Calculated properties

HCN adsorbed on Si-terminated TiSi2(111) (Strukturbericht C54); rev-vdW-DF2; zero-point energy change on adsorption: 0.08 eV; net Bader charge on the adsorbate: -2.15 e; work function change on adsorption (one adsorbate per 1.36 nm²): -0.11 eV; highest harmonic wavenumber of the adsorbate: 3005 cm-1
AlBrCl2 on Al/Sc-terminated Al3Sc(111); rev-vdW-DF2; zero-point energy change on adsorption: 0 eV; net Bader charge on the adsorbate: -1.02 e; work function change on adsorption (one adsorbate per 1.16 nm²): 0.61 eV; highest harmonic wavenumber of the adsorbate: 492 cm-1
AlHI2 adsorbed on Al-terminated Al3Ta(110); rev-vdW-DF2; zero-point energy change on adsorption: 0.03 eV; net Bader charge on the adsorbate: -0.94 e; work function change on adsorption (one adsorbate per 1.4 nm²): 0.28 eV; highest harmonic wavenumber of the adsorbate: 1261 cm-1
Ni(111) with adsorbed CH3NH2; rev-vdW-DF2; zero-point energy change on adsorption: 0.08 eV; net Bader charge on the adsorbate: 0.13 e; work function change on adsorption (one adsorbate per 0.85 nm²): -1.18 eV; highest harmonic wavenumber of the adsorbate: 3381 cm-1
cyclo[CH2CH2CH2CH2CH2CH2] adsorbed on Mo(111); rev-vdW-DF2; zero-point energy change on adsorption: -0.04 eV; net Bader charge on the adsorbate: -0.10 e; work function change on adsorption (one adsorbate per 1.2 nm²): -0.54 eV; highest harmonic wavenumber of the adsorbate: 2970 cm-1
CH3I on Co/Si-terminated CoSi(100); rev-vdW-DF2; zero-point energy change on adsorption: 0.02 eV; net Bader charge on the adsorbate: 0.11 e; work function change on adsorption (one adsorbate per 1.17 nm²): -0.57 eV; highest harmonic wavenumber of the adsorbate: 3099 cm-1
CH3CHCH2 on Al/Co-terminated CoAl(110); rev-vdW-DF2; zero-point energy change on adsorption: 0 eV; net Bader charge on the adsorbate: -0.57 e; work function change on adsorption (one adsorbate per 0.91 nm²): -0.61 eV; highest harmonic wavenumber of the adsorbate: 3003 cm-1
BH2N(C(CH3)(NCH3))(CH3) on Ru(10-15); rev-vdW-DF2; zero-point energy change on adsorption: -0.07 eV; net Bader charge on the adsorbate: -0.62 e; work function change on adsorption (one adsorbate per 1.35 nm²): -0.77 eV; highest harmonic wavenumber of the adsorbate: 3034 cm-1